{"compound": "GaAlSbP", "space_group": "Cm", "method": "PBE", "remark": "doubtful: it includes the strain energy of another functional's geometry", "enthalpy of mixing ΔH_mix from the Cm end members GaAlP2 and GaAlSb2 [meV per atom]": 59.18}
{"compound": "NaCl-type SnAs(001) surface", "system": "8.6-Å-thick slab", "method": "RPBE+D3", "remark": "doubtful: it includes the strain energy of another functional's geometry", "surface formation energy [J m⁻²]": 0.58}
{"compound": "triclinic KLi4NbO5", "space_group": "P-1", "method": "PBE", "volume [Å³ per atom]": 11.3}
{"compound": "monoclinic Sb2SeTe2(010) surface", "space_group": "Cm", "system": "4.2-Å-thick slab", "method": "PBE", "⟨dNN⟩ [Å]": 2.705, "slab thickness between the outermost nuclei [Å]": 4.700, "separation of the closest pair of atoms [Å]": 2.579}
{"compound": "Sn4SeS7", "space_group": "P3m1", "method": "PBE+D3", "volume [Å³ per atom]": 23.8}
{"compound": "BiSb3O4Br4", "system": "Sn-on-Sb substitution (site 2 of 2) in a sheet, site fraction 1/6", "method": "HSE03", "remark": "doubtful", "ionization potential (IP) [eV]": 6.47}
{"compound": "InSb-I(110) surface", "system": "4.7-Å-thick slab", "method": "HSE03", "electron affinity χ [eV]": 3.61, "experimental value": "electron affinity = 4.59 eV (single crystal, (110) face, photoelectric threshold minus gap)"}
{"compound": "orthorhombic Na2LiN3O6(010) surface", "space_group": "Imm2", "system": "10.3-Å-thick slab", "method": "revPBE", "remark": "doubtful: it includes the strain energy of another functional's geometry", "surface formation energy [J m⁻²]": 0.15}
{"compound": "Mg2Zn3S4Se", "space_group": "R3m", "system": "neutral S-on-Se antisite, 40-atom cell, from the pure elements", "method": "PET-OMat-S (machine-learned potential)", "defect formation enthalpy ΔHf [eV]": -0.46}
{"compound": "r-BN", "space_group": "R3m", "system": "two-dimensional structure, 1-layer", "method": "r2SCAN", "ionization potential (IP) [eV]": 6.06}
{"compound": "rutile GeO2(100) surface", "system": "6.6-Å-thick slab", "method": "MACE-MPA-0 (machine-learned potential)", "surface formation energy [J m⁻²]": 0.90}
{"compound": "δ2-MoN", "method": "revPBE", "electronic density of states near the Fermi level (within about 0.2 eV) [states/eV per atom]": 0.803, "Fermi-surface average of vF [10⁵ m/s]": 3.609}
{"compound": "orthorhombic ordered IrGe0.5Si0.5", "space_group": "Pmm2", "method": "PBE", "electronic density of states near the Fermi level (within about 0.4 eV) [states/eV per atom]": 0.451}
{"compound": "rhombohedral Na4HgP2", "space_group": "R-3m", "system": "C-on-P substitution, site fraction 1/8", "method": "r2SCAN", "energy of substitution [eV]": 4.68}
{"compound": "SrSO3", "space_group": "P21/m", "method": "PBEsol", "volume [Å³ per atom]": 13.9}
{"compound": "monoclinic SnGe2Si3N8", "space_group": "C2", "method": "r2SCAN", "a-axis lattice constant [Å]": 9.474, "b-axis length [Å]": 6.798, "length of lattice vector c [Å]": 6.640}
{"compound": "monoclinic In2AlN3", "space_group": "Cm", "system": "neutral vacant N site (site 4 of 6), supercell size: 24 atoms", "method": "r2SCAN", "average nearest-neighbor outward relaxation at the defect site [Å]": -0.115, "maximum host-atom displacement [Å]": 0.164}
{"compound": "orthorhombic AuCuSn8(010) surface", "space_group": "C222", "system": "12.2-Å-thick slab", "method": "PBE", "⟨dNN⟩ [Å]": 2.786, "slab thickness between the outermost nuclei [Å]": 8.683, "separation of the closest pair of atoms [Å]": 2.728}
{"compound": "L12 ZrIr3(111) surface", "system": "9.2-Å-thick slab", "method": "PBE", "surface formation energy [J m⁻²]": 2.37}
{"compound": "tetragonal Cu3SbSe4", "space_group": "I-42m", "method": "PBEsol", "remark": "doubtful: the average over energy may be far from the value at the Fermi level itself, and can even change the other way", "electronic density of states near the Fermi level (within about 0.4 eV) [states/eV per atom]": 0.419}
{"compound": "In2GaAlAs4", "space_group": "Cm", "system": "(010) surface, 10.4 Å film", "method": "PBEsol", "electron affinity χ [eV]": 4.25}
{"compound": "cubic ordered Sc0.75Al0.25N", "space_group": "Pm-3m", "method": "PET-OMAD-S (machine-learned potential)", "modulus of rigidity (Hill average) [GPa]": 167.2, "E_Hill [GPa]": 398.2, "enthalpy of mixing ΔH_mix from the Fm-3m end members ScN and AlN [meV per atom]": 126.3, "νH": 0.190, "speed of sound (longitudinal, polycrystalline) [km s⁻¹]": 10.10, "shear sound speed (polycrystalline) [km s⁻¹]": 6.247}
{"compound": "monoclinic ordered AlP0.6Sb0.4", "space_group": "Cm", "method": "PET-MAD-S 1.6 (machine-learned potential)", "K0 [GPa]": 66}
{"compound": "LaSb2", "space_group": "Cmce", "system": "(110) surface, 6.7 Å film", "method": "PBE", "electronic density of states near the Fermi level (within about 0.2 eV) [states/eV per atom]": 0.384}